First-principles data

| Compound | Symmetry | System | Theory | Calculated electronic band gap [eV] | experimental value |
|---|---|---|---|---|---|
| KAg2AsSe4 | I-42m | - | HSE06 | 0.80 | - |
| sodium thallium iodide (NaTlI4) | F222 | - | PBE | 1.74 | - |
| Si | P43212 | - | r2SCAN | 1.42 | Si (diamond structure, Fd-3m): band gap = 1.12 eV |
| sodium beryllium oxide (Na4BeO3) | Imm2 | - | HSE06 | 3.44 | - |
| CdCN2 | R3m | - | HSE06 | 3.21 | - |
| barium lanthanum selenide (BaLa2Se4) | I-42d | - | G0W0 with spin-orbit coupling | 3.00 | - |
| cesium copper neptunium sulfide (CsCuNpS3) | Cmcm | - | r2SCAN | 0.91 | - |
| cesium titanium sulfide (Cs2TiS3) | Cmcm | start: r²SCAN | GW (G₀W₀@r2SCAN) | 2.71 | - |
| Th2IrGe4 | Amm2 | - | r2SCAN | 0.00 | - |
| KLiZnCl4 | I222 | - | r2SCANh | 6.31 | - |
| CuGaI4 | P-42c | - | HSE06 | 2.73 | - |
| chromium nickel copper antimonide (CrNi4Cu2Sb) | I4/mmm | - | PBE | 0.00 | - |